First-principles data

With DFT (r2SCAN), we obtain for Rh<sub>2</sub>CsAs<sub>2</sub> (No. 139) an interband ε2 (3 eV) of 8.5 and an interband ε2 (5 eV) of 4.3. With r²SCAN shifted to the HSE06 gap, we obtain for AgCNH2S2 (I-42d) an onset of direct absorption at 1 per μm of 3.13 eV, a theoretical onset above band gap of 0.17 eV, an onset of direct absorption at 10 per μm of 3.59 eV, a direct absorption at 589 nm of 0.00 per μm and an efficiency of an ideal solar cell 0.5 μm thick by direct absorption of 3.2 %.